First-principles data

| Crystal | Space group | Method | Remark | Computed energy band gap [eV] |
|---|---|---|---|---|
| V8MgO9 | C2/m | r²SCAN | - | 1.3 |
| BaNd2ZnS5 | I4/mcm | r2SCANh | 4f levels left out | 2.1 |